Formula & System & Functional & Remark & Result \\
\hline
Ge-I & F–vacancy defect pair (F$_{\mathrm{i}}$–V$_{\mathrm{Ge}}$), ground-state configuration in each charge state & HSE06 & - & ε(+1/0) − E$_{VBM}$ at ΔV/V = -1.5% (hydrostatic) 0.101 eV; ε(+1/0) − E$_{VBM}$ at ΔV/V = +1.5% (hydrostatic) 0.127 eV; (+1/0) charge transition level above the VBM at -1% strain under uniaxial stress along [110], most favorable defect orientation 0.007 eV; (+1/0) charge transition level above the VBM at +1% strain under uniaxial stress along [110], most favorable defect orientation 0.078 eV \\
Si$_3$H$_8$* → SiH$_3$SiH$_2$SiH$_2$* + H* on the Si-terminated NbSi$_2$(10-12) surface with 3.9 N(CH$_3$)$_2$/nm² preadsorbed & 1.53 nm² of surface per periodic cell & r²SCAN+rVV10//rev-vdW-DF2 & not checked against measurements; an adsorbed state may be short-lived; it may split as it lands; the layer rearranges into a higher form than its reference, and a lower one may exist; an adsorbate has partly split & Δ$_r$E for separately adsorbed species -0.78 eV \\